[PBEsol+SOC] YbPd3B (Pm-3m): average DOS within approximately ±0.2 eV of the Fermi level = 0.722 states/eV per atom
[r²SCAN+D3(BJ)] UO2Br (No. 63), uniaxial strain ε = +0.8% along [100]: maximum spin magnetic moment on a single atom = 0.869 Bohr magnetons, strain energy Es = 1.507 meV atom⁻¹, uniaxial stress σ (positive in tension) = 2.877 GPa
[r²SCAN+SOC] MoCr3Al2C2 (No. 156), biaxially strained by +0.5% in the (10-10) plane: calculated band gap Eg = 0.00 eV
[rev-vdW-DF2] CdI2-type hafnium(IV) sulfide, [0001] axis strained by +2%, remaining dimensions unchanged: conduction-band effective mass = 0.56 m_0
[DFT (PBEsol)] Rh4Zn3Sb (No. 139) (remark: without LO-TO splitting): maximum zone-center phonon frequency (no LO-TO splitting) = 230 1/cm
[DFT (PBEsol)] V3Fe4 (No. 139) (remark: doubtful): magnetization M = 0.86 μ_B/atom
[r²SCAN+D3(BJ)] PtTiNb2S8 (No. 156), under 1.5 GPa pressure: cell volume per atom = 18.6 A^3/atom
[B3LYP] MgCN2 (magnesium carbodiimide) (No. 166), uniaxial strain ε = -2% along [0001]: calculated lowest direct band-gap energy E_dir = 6.212 eV